First-principles data

Cd substituting for Al (site 2 of 2) in InAl2B2As5 (space group Cm) (1 in 6) was studied in r2SCAN+SOC, where its energy of substitution equals 1.58 eV.